Computed values

formula, symmetry, case, functional, remark, result
Nb2Pd, Fmmm, "Ti substituting for Nb, 1 in 18", r2SCAN+SOC, -, density of states within about 0.4 eV of the Fermi level 0.761 states/eV per atom
thorium cobalt silicide ThCo9Si2, I41/amd, "Al atom occupying a Co lattice site (10-fold site), 1 in every 18 substituted", HSE06, doubtful: the cell isn't fully relaxed, density of states within about 0.4 eV of the Fermi level 0.284 states/eV per atom; spin polarisation near the Fermi level 12.16 %; net spin moment of the cell 30.9 μB; largest spin moment on one atom 2.075 μB